With r2SCAN, we obtain for a NiAl contact on N-terminated diamond (111) a specific interface energy γ_i of 4.81 J/m².